In2AlN3 (space group Cmc21)
functional: PBEsol+D3(BJ)
calculated smallest direct gap: 0.674 eV

Mn5Cu4As4 (space group C2/m)
functional: DFT (PBE)
largest spin moment on one atom: 3.310 μB

TiSeTe, two-dimensional (2D) nanosheet
functional: DFT-LDA
remark: doubtful
work function: 5.03 eV

ZrWC2 (space group P4/mmm), on the lattice of ZrTaC2
functional: DFT (PBEsol)
elastic constant C13: 97.37 GPa
elastic constant C33: 575.8 GPa
elastic constant C44: 166.5 GPa
Poisson's ratio (Hill average): 0.213
longitudinal speed of sound in a polycrystal: 6.903 km/s
transverse speed of sound in a polycrystal: 4.170 km/s

K3Cl2Br (space group P-3m1)
functional: PBE0
calculated band gap: 6.57 eV

tetragonal Sr2RuZrO6 (space group P4/mmm, no. 123), external pressure of 8 GPa
functional: vdW-DF-cx
net magnetic moment: 0.02 μB per atom

tetragonal InAlP2 (space group P-4m2, no. 115)
functional: DFT (PBE)
bulk modulus: 71 GPa

4H-silicon carbide, +4.5% (0001) biaxial strain, out-of-plane dimension fixed
functional: DFT (PBEsol)
mean distance to the nearest neighbour: 1.911 Å
shortest distance from Si to its first shell of neighbours: 1.907 Å
longest distance from Si to its first shell of neighbours: 1.957 Å